Computed values

When the LaInSb₂(011) surface (Pnma) is calculated with DFT-r2SCAN, the work function is 3.84 eV.